{"compound": "Ni5SnS", "space_group": "P4/mmm", "method": "r2SCAN", "stiffness coefficient c66 [GPa]": 81.2}
{"compound": "rhombohedral La₆WO₁₂", "space_group": "R-3, No. 148", "system": "Co(W), in the growth that favours it most", "method": "r²SCAN with HSE06 band edges", "defect formation energy at mid-gap [eV]": 1.89}
{"compound": "tetragonal Na₃MoO₄Cl", "space_group": "P4/nmm, No. 129", "system": "at 300 K", "method": "r2SCAN", "specific-heat-weighted anharmonic phonon linewidth in percent of frequency": 5.3}
{"compound": "monoclinic PbAuF₅", "space_group": "C2/c, No. 15", "method": "r²SCAN+rVV10", "principal EFG component Vzz at the Au site [×10²¹ V/m²]": -13.8, "ηQ(Au)": 0.42, "magnitude of the Au quadrupole coupling constant [MHz]": 182, "frequency of the uppermost Au NQR line [MHz]": 93.9}
{"compound": "BaCaGa", "space_group": "I4mm", "method": "r2SCAN", "principal EFG component Vzz at the Ga site [×10²¹ V/m²]": -4.46, "ηQ(Ga)": 0.01, "magnitude of the Ga quadrupole coupling constant [MHz]": 18.4, "frequency of the uppermost Ga NQR line [MHz]": 9.22}
{"compound": "chalcopyrite silver indium ditelluride", "system": "Inᵢ", "method": "r²SCAN+rVV10 with HSE06 band edges", "(3+/+) defect level above the top of the valence band [eV]": 0.34, "(3+/+) defect level below the bottom of the conduction band [eV]": 0.65}
{"compound": "orthorhombic PdPtB", "space_group": "Pmn2₁, No. 31", "method": "r2SCAN", "principal EFG component Vzz at the Pt site [×10²¹ V/m²]": -15.7, "ηQ(Pt)": 0.68}
{"compound": "orthorhombic BaMnO₂Se", "space_group": "Cmcm, No. 63", "method": "r²SCAN + spin-orbit coupling", "MCA constant [MJ/m³]": 0.19, "magnetocrystalline anisotropy energy [meV per magnetic atom]": 0.12}
{"compound": "monoclinic CsCoRhSe₃", "space_group": "P2₁/m, No. 11", "method": "r2SCAN", "remark": "With all its spins parallel, the crystal lies 69 meV per spin above this order in r2SCAN+rVV10, which is far more than in the model. So its spins don't follow the model, and none of these values can be relied on", "TCW [K]": -64}
{"compound": "rhombohedral Sb₂TeSe₂", "space_group": "R3m, No. 160", "method": "HSE06 + spin-orbit coupling", "undoped thermopower at 900 K with ∇T along a [μV K⁻¹]": -3}
{"compound": "monoclinic C₃H₄EuN₄O₃", "space_group": "P2₁/c, No. 14", "method": "r²SCAN+U", "Curie point [K]": 1.5, "TMF [K]": 4.0, "TCW [K]": 4.0, "energy span of the magnon dispersion [meV]": 0.56, "magnon stiffness constant D [meV Å²]": 0.35, "magnetic exchange stiffness (Aex) [pJ/m]": 0.01}
{"compound": "Bi₂Te₃(0001)/orthorhombic BaTiO₃(010)", "method": "r²SCAN+rVV10 with HSE06 band edges", "valence band step from BaTiO₃ to Bi₂Te₃ [eV]": 1.73, "conduction band step from BaTiO₃ to Bi₂Te₃ [eV]": -1.71}
{"compound": "Sr5Ge2P", "space_group": "I4/mcm", "method": "r2SCAN", "volume [Å3/atom]": 31.3}
{"compound": "KBePO4", "space_group": "Pna21", "system": "at 300 K", "method": "r2SCAN", "phonon frequency at which cumulative κ_lat reaches 50% of the total [cm-1]": 85}
{"compound": "SbAsTe3", "space_group": "C2/m", "system": "holes", "method": "HSE06 + spin-orbit coupling", "maximum PF/τ at 600 K [×10¹⁰ W/(m K² s)]": 37, "maximum PF/τ at 900 K [×10¹⁰ W/(m K² s)]": 59}
{"compound": "Hf5Fe4Ir", "space_group": "P4/mmm", "method": "r2SCAN", "principal EFG component Vzz at the Ir site [×10²¹ V/m²]": -8.50, "ηQ(Ir)": 0.54, "magnitude of the Ir quadrupole coupling constant [MHz]": 168, "frequency of the uppermost Ir NQR line [MHz]": 87.9}